Computed values

We ran PBE on a (11$\bar{2}$0) surface slab of ordered Cd$_{0.5}$Zn$_{0.5}$O (about 8 Å thick (on the ordered crystal's own axes), with Hg for the outermost Cd) and found that its ionization potential is 6.0 eV.
We ran PBE+D3(BJ) on a 2D form of monoclinic BiBr$_3$ (bismuth bromide) (C2/m) (1 layer) and found that its mean distance to the nearest neighbour is 2.889 Å, its height between the outermost atoms is 3.357 Å and its lattice constant a is 7.149 Å.
When substitutional silver on the magnesium site ($\mathrm{Ag_{Mg}}$) in NiAs-type magnesium sulfide (1 in 18) is calculated with PBEsol (remark: doubtful), the net spin moment of the cell is 0.972 μB and the largest spin moment on one atom is 0.214 μB.
When the m-hafnia(0 1 0) surface (5.2 Å film) is calculated with PBE, the surface energy is 2.4 J/m2.
We ran HSE06 on a (100) surface slab of Ga$_2$O$_3$ (gallium(III) oxide) (about 12 Å thick, with Al for the outermost Ga) and found that its ionization potential is 8.0 eV.
We ran LDA on substitutional nitrogen on the oxygen site ($\mathrm{N_{O}}$) in B1 strontium oxide (1 in 16) and found that its net spin moment of the cell is 1 μB.
We ran HSE06@PBE on the rutile-type silica(1 0 0) surface (8.4 Å film) and found that its electron affinity is 3.5 eV. When SiO2 (amorphous) is measured, the electron affinity is 0.9 eV (298 K).
When the trigonal SnCuAuAg(11$\bar{2}$0) surface (P3m1) (8.4 Å film) is calculated with r²SCAN (remark: doubtful: it includes the strain energy of another functional's geometry), the surface energy is 0.8 J/m2.
When substitutional silicon on the germanium site ($\mathrm{Si_{Ge}}$) in tetragonal TaScGe$_2$Te$_2$ (P4mm) (1 in 8) is calculated with PET-OMat-S (machine-learned potential), the substitution energy is 0.0 eV.
We ran HSE06 on a neutral Pb-on-Se antisite in Pb2SSe (R-3m) (52-atom cell) (remark: doubtful) and found that its net spin moment of the cell is 0.000 μB and its largest spin moment on one atom is 0.000 μB.
We ran PBE on a (110) surface slab of Al$_2$NiRu (about 10 Å thick, with Cu for the outermost Al) and found that its magnetic moment is 0.0 μB/atom.
We ran PBEsol on neutral hydrogen in an interstitial position ($\mathrm{H_{i}}$) in zinc silicate-II (28-atom cell, from the pure elements) and found that its formation energy is 1.7 eV.
We ran PBEsol on Si4GeC (Pm) and found that its density of states within about 0.4 eV of the Fermi level is 0.226 states/eV per atom.
When the neutral nitrogen vacancy ($\mathrm{V_{N}}$) (next to 6 Zr) in trigonal Zr$_2$ScCN$_2$ (P3m1) (24-atom cell, from the pure elements) is calculated with PBEsol, the formation energy is 3.7 eV.
When the rhombohedral PtNi(11$\bar{2}$0) surface (R$\bar{3}$m) (5.4 Å film) is calculated with MACE-MPA-0 (machine-learned potential), the surface energy is 2.0 J/m2.
We ran PBE on substitutional vanadium on the titanium site in C54 titanium disilicide (Fddd) (8.33% V) and found that its density of states within about 0.4 eV of the Fermi level is 0.355 states/eV per atom.
When tetragonal In$_4$AgNi (I422) is calculated with PBE, the formation energy is 0.0 eV/atom.
We ran RPBE on the tetragonal MnMgGe(1 0 0) surface (P4/nmm) (9.7 Å film) and found that its magnetic moment is 0.9 μB/atom.
When the (0 1 0) surface of orthorhombic MoP$_2$ (molybdenum diphosphide) (Cmc2$_1$) (16.8 Å film) is calculated with WC, the work function is 4.8 eV.
We ran PBEsol on trigonal FeCrSb$_2$ (P$\bar{3}$m1) and found that its volume is 18 Å³/atom.
We ran PBE on the monoclinic ordered Ge$_{0.2}$Si$_{0.8}$(1 0 0) surface (C2/m) (16.9 Å film, hydrogen-capped) and found that its calculated smallest direct gap is 0.944 eV.
When a 2D form of 3R-niobium disulfide (1 layer) is calculated with PBE+D3(BJ), the work function is 6.1 eV.
We ran r²SCAN on the rock-salt titanium nitride(0 0 1) surface (4.2 Å film) and found that its density of states within about 0.2 eV of the Fermi level is 0.536 states/eV per atom.
We ran PET-OMat-S (machine-learned potential) on Ga substituting for Au in PdAu (R-3m) (1 in 16) and found that its substitution energy is -1.2 eV.